When Ti₂MnFeIr₂Al₂ (P4̄m2) (in the Hf₂MnFeIr₂Al₂ lattice) is calculated with rVV10, the net magnetic moment μ is 0.12 μB per atom.
We ran r2SCAN meta-GGA on lanthanum oxide (La₃O) (R3̄c) and found that its calculated density is 6.466 g cm⁻³, its average nearest-neighbor distance ⟨d_NN⟩ is 2.594 Å, its lattice constant a is 6.592 Å, its c is 17.72 Å and its average of the 2 shortest interatomic distances from the La site is 2.594 Å.
When intermetallic WZn₇ (I4/mmm) is calculated with PET-OMat-S (machine-learned potential), the Hill shear modulus is 57.16 GPa, the Hill-averaged Young's modulus is 146.9 GPa, the elastic stiffness constant C11 is 185.9 GPa, the elastic stiffness constant C12 is 67.28 GPa, the elastic stiffness constant C13 is 88.71 GPa and the elastic stiffness constant C33 is 161.3 GPa.
We ran r²SCAN+D3(BJ) on C₁₄H₁₆Cl₂N₂O₆ (P1̄) (+1.2% biaxial strain parallel to (100)) and found that its computed minimum direct energy gap is 1.629 eV.
We ran r²SCAN+rVV10 on HfVS₃Te (P3m1) and found that its volume is 22.6 Å³ per atom.
We ran r2SCAN meta-GGA on PbNiC2O6 (R-3m) (at 5 GPa) and found that its volume is 10.9 Å³ per atom.
We ran PBE0 on Hg₆S₄SeTe (P3m1) and found that its computed minimum direct energy gap is 0.773 eV.
We ran r2SCAN meta-GGA on intermetallic Ti₄RuFe₃ (P4/mmm) and found that its computed energy band gap is 0.00 eV.
When In2Ga3Al3As8 (P3m1) (-0.8% biaxial strain in the (10-10) plane) is calculated with HSE06 hybrid DFT, the computed energy band gap is 1.18 eV.
When intermetallic V₂FePd₅ (P4̄m2) (in the V₂FeCu₅ lattice) is calculated with DFT (PBEsol) (remark: doubtful), the spin polarisation of the electronic states near the Fermi level is -26.91 % and the maximum spin magnetic moment on a single atom is 1.374 μ_B.
When Al₂B₅N₄As₃ (R3m) is calculated with r²SCAN+rVV10, the lattice constant a is 2.908 Å, the c is 61.75 Å, the calculated density is 4.282 g cm⁻³ and the average nearest-neighbor distance ⟨d_NN⟩ is 1.764 Å.
We ran HSE06 hybrid DFT on C₆H₁₆I₂N₂Pd (C2/c) (at p = 4 GPa) and found that its computed minimum direct energy gap is 2.651 eV and its directional harmonic mean hole mass ⟨1/m_h*⟩⁻¹ is 1.380 m₀.
We ran PBEsol+DMFT on V₃Al₂C₂N₃ (R3m) and found that its largest local d moment surviving at long times in the paramagnet is 0.671 μ_B, its largest instantaneous d-shell moment m_inst is 1.881 μ_B and its quasiparticle mass renormalization is 1.513.
When intermetallic Ti₂WAl (P4/mmm) is calculated with HSE06 hybrid DFT, the enthalpy of formation is -0.31 eV/atom.
When Sr₄SeTe₃ (Cmmm) (uniaxial [100] strain of -2.4%) is calculated with PBEsol+D3, the directional harmonic mean hole mass ⟨1/m_h*⟩⁻¹ is 0.357 m₀.
When LiSiNO (Pmmn) is calculated with DFT (PBEsol), the bulk elastic modulus is 174 GPa.
When cadmium tin copper sulfide (Cd₂SnCuS₄) (Imm2) is calculated with HSE06 hybrid DFT, the near-Fermi-level density of states (DOS, window half-width ≈ 0.2 eV) is 0.186 states/eV per atom.
When intermetallic Ta₂MoOs (Fm3̄m) (+4.5% biaxial strain parallel to (111)) is calculated with PET-OMat-S (machine-learned potential), the E_strain is 81.53 meV per atom and the ⟨σ_∥⟩ (tension positive) is 17.31 GPa.
We ran MS-PBEl on intermetallic In₃AlSn₄ (Cmmm) (remark: doubtful: it includes the strain energy of another functional's geometry) and found that its enthalpy of formation is 0.05 eV/atom.
When AgGaSTe (Ima2) (at 4.5 GPa) is calculated with TASK, the effective mass of electrons is 0.28 m₀.
We ran DFT (PBEsol) on hafnium zirconium titanium oxide (Hf₂ZrTiO₈) (P4̄2m) ((001) biaxial strain, ε_∥ = +1%, ε_⊥ = 0) and found that its computed energy band gap is 3.35 eV.
We ran DFT (PBEsol) on intermetallic U₂Ta (I4/mmm) and found that its volume is 19.2 Å³ per atom.
We ran HSEsol on intermetallic CeZnIn (P6₃/mmc) (+2.25% biaxial strain parallel to (112̄0)) (remark: doubtful: the cells may be in different spin or electronic states, so their differences needn't come from the stated change) and found that its net magnetic moment μ is 0.49 μB per atom.
When intermetallic PdSn (P6/mmm) is calculated with DFT-LDA, the enthalpy of formation is -0.43 eV/atom.